DFT results

Calculations on Nb4V2Mo3 (P-3m1) (+1% biaxial strain in the (0001) plane) with r2SCAN meta-GGA (remark: doubtful) yield an energy relative to the unstrained cell of 2.130 meV/atom.
Calculations on Al5CuRh4 (P4/mmm) ((001) plane strained biaxially by -1.2%) with SOGGA11 yield an energy relative to the unstrained cell of 3.813 meV/atom and a mean in-plane stress, positive in tension of -3.636 GPa.
With r2SCAN meta-GGA, we obtain for Bi4CoP4Rh3 (P1) (biaxially strained by -3% in the (100) plane, cell otherwise fixed) (remark: doubtful) an energy relative to the unstrained cell of 34.66 meV/atom.
Calculations on Cd4SSe2Te (P-4m2) (uniaxially strained by +1% along [001]) with PET-OMAD-S+D3(BJ) (machine-learned potential) yield an energy relative to the unstrained cell of 0.182 meV/atom and a uniaxial stress, positive in tension of 0.217 GPa.
Calculations on C3S2 (Cmce) (+4.5% shear strain between [100] and [010]) with rev-vdW-DF2 yield an energy relative to the unstrained cell of 0.383 meV/atom and a shear stress of 0.134 GPa.
Calculations on Sn2PtTe6 (P-3m1) (-1.2% biaxial strain in the (10-10) plane) with rev-vdW-DF2 (remark: doubtful) yield an energy relative to the unstrained cell of 1.800 meV/atom.
With MACE-MPA-0 (machine-learned potential), we obtain for Cl6KNaPu (Cm) ((001) plane strained biaxially by +1%) an energy relative to the unstrained cell of 0.219 meV/atom and a mean in-plane stress, positive in tension of 0.102 GPa.
With SevenNet-l3i5 (machine-learned potential), we obtain for Sr2Ta2O7 (Cmc21) (+1% biaxial strain in the (001) plane) (remark: doubtful) an energy relative to the unstrained cell of 2.403 meV/atom and a mean in-plane stress, positive in tension of 2.650 GPa.
Calculations on Ta2O5 (C2/m) (-2.4% uniaxial strain along [100]) with GGA-PBEsol yield an energy relative to the unstrained cell of 1.458 meV/atom and a uniaxial stress, positive in tension of -0.772 GPa.
Calculations on ZrSe3 (P21/m) (+2% biaxial strain in the (001) plane) with GFN1-xTB (tight binding) yield an energy relative to the unstrained cell of 6.219 meV/atom and a mean in-plane stress, positive in tension of 2.197 GPa.
Calculations on HSScSe (Cmc2_1) (biaxially strained by +3% in the (010) plane, cell otherwise fixed) with PET-MAD-S 1.6+D3(BJ) (machine-learned potential) yield an energy relative to the unstrained cell of 13.07 meV/atom and a mean in-plane stress, positive in tension of 3.032 GPa.
With GFN1-xTB (tight binding), we obtain for AlAs3In3N (P3m1) ((0001) plane strained biaxially by +2.4%) an energy relative to the unstrained cell of 6.715 meV/atom and a mean in-plane stress, positive in tension of 2.010 GPa.
With PET-OMat-S (machine-learned potential), we obtain for WRu3CoSi5 (P4mm) (-2.4% biaxial strain in the (001) plane) an energy relative to the unstrained cell of 19.16 meV/atom and a mean in-plane stress, positive in tension of -10.35 GPa.
With r2SCAN meta-GGA, we obtain for Pb2S3Sn (Pmmn) ((001) plane strained biaxially by -0.5%) an energy relative to the unstrained cell of 0.619 meV/atom and a mean in-plane stress, positive in tension of -0.686 GPa.
With PET-OMat-S (machine-learned potential), we obtain for In3GaP4 (Amm2) (+1.5% biaxial strain in the (001) plane) an energy relative to the unstrained cell of 3.072 meV/atom and a mean in-plane stress, positive in tension of 1.296 GPa.
Calculations on Mo9Ta3W4 (Pm-3m) ((110) plane strained biaxially by +2.4%) with EAM (force field) yield an energy relative to the unstrained cell of 23.84 meV/atom and a mean in-plane stress, positive in tension of 9.449 GPa.
Calculations on Cl4Cu4I2KRb (Pm) (biaxially strained by +4.5% in the (100) plane, cell otherwise fixed) with GGA-PBEsol yield an energy relative to the unstrained cell of 8.398 meV/atom and a mean in-plane stress, positive in tension of 1.179 GPa.
With SCAN, we obtain for chalcopyrite AlCuSe2 (uniaxially strained by +0.5% along [001]) an energy relative to the unstrained cell of 0.074 meV/atom and a uniaxial stress, positive in tension of 0.258 GPa.
Calculations on Cu2HgS2Se2Sn (Fmm2) ((001) plane strained biaxially by -0.8%) with r2SCAN meta-GGA yield an energy relative to the unstrained cell of 0.676 meV/atom and a mean in-plane stress, positive in tension of -0.535 GPa.
Calculations on Nb4Rh5V (P4/mmm) (biaxially strained by +1.5% in the (001) plane, cell otherwise fixed) with r2SCAN meta-GGA (remark: doubtful) yield an energy relative to the unstrained cell of 10.59 meV/atom.
Calculations on B3CNi8 (P422) ((110) plane strained biaxially by +2.4%) with SevenNet-l3i5 (machine-learned potential) yield an energy relative to the unstrained cell of 11.15 meV/atom and a mean in-plane stress, positive in tension of 8.169 GPa.
Calculations on Hf3In3IrPd (P-6) (biaxially strained by +2% in the (11-20) plane, cell otherwise fixed) with PET-OMat-S (machine-learned potential) yield an energy relative to the unstrained cell of 11.48 meV/atom and a mean in-plane stress, positive in tension of 4.262 GPa.
Calculations on Se5Ti (Cmcm) ((010) plane strained biaxially by +1.2%) with rev-vdW-DF2 yield an energy relative to the unstrained cell of 2.632 meV/atom and a mean in-plane stress, positive in tension of 1.502 GPa.
With CHGNet 0.3.0 (machine-learned potential), we obtain for GeNV3 (Cmcm) ((001) plane strained biaxially by +3.6%) an energy relative to the unstrained cell of 10.43 meV/atom and a mean in-plane stress, positive in tension of 4.204 GPa.